Computed values

Within r²SCAN+rVV10, the fluorinated (111) surface of MgO bearing 13.1 bridging F per nm², following replacement of 2.2 O per nm² by 2 F apiece (0.92 nm² cell) (remark: a rebuilt layer, which a real surface needn't reach) is found to have a ⟨q_Bader⟩ before modification, lifted surface Mg bonded to 1 added F of 1.76 e, an average Bader atomic charge after the modification, for lifted surface Mg bonded to 1 of the added F of 1.79 e, a mean length of the intact back bonds to F before the modification (lifted surface Mg bonded to 1 F of the added atoms) of 1.964 Å and a mean length of the intact back bonds to F after the modification (lifted surface Mg bonded to 1 F of the added atoms) of 1.896 Å.

AlN(10-10), with one OH on each top Al and one H on each top N, after replacing 6.5 OH per nm² by F (0.93 nm² cell) was studied in r²SCAN+rVV10 (remark: the starting surface has a lower form), where its ⟨q_Bader⟩ before modification, surface Al sites taking up 1 added F equals 2.52 e, its mean Bader charge of surface Al bonded to 1 added F, after modification equals 2.53 e, its initial mean bond distance to back-bonded N neighbours, intact bonds, for surface Al that takes up 1 added F equals 1.893 angstrom and its average length of the unbroken Al–N back bonds after surface modification, for surface Al atoms with 1 added F attached equals 1.889 angstrom.

hydroxylated monoclinic HfO₂(-111), with 2.3 terminal OH and 2.3 bridging OH per nm², after replacing 4.6 OH per nm² by Cl (1.31 nm² cell) was studied in r²SCAN+rVV10, where its ⟨q_Bader⟩ before modification, surface Hf sites taking up 1 added Cl equals 2.72 e, its mean Bader charge of surface Hf bonded to 1 added Cl, after modification equals 2.69 e, its initial mean bond distance to back-bonded O neighbours, intact bonds, for surface Hf that takes up 1 added Cl equals 2.165 angstrom and its average length of the unbroken Hf–O back bonds after surface modification, for surface Hf atoms with 1 added Cl attached equals 2.139 angstrom.